With r2SCAN+rVV10, we obtain for C$_{14}$H$_{12}$N$_2$O$_3$S [P$\bar{1}$] an electron DOS mass m$_{de}$ of 2.7 m0, an effective DOS N$_c$ (T = 300 K) of 1.1e+20 cm⁻³, a splitting between the lowest and second-lowest conduction bands of 0.06 eV, a valence-band hole effective mass of 4.0 m0, a hole DOS effective mass of 4.3 m0 and a N$_V$ (300 K) of 2.2e+20 cm⁻³.
With r²SCAN, we obtain for Yb$_2$PtGe$_6$ [Amm2] a formation enthalpy of -0.47 eV per atom.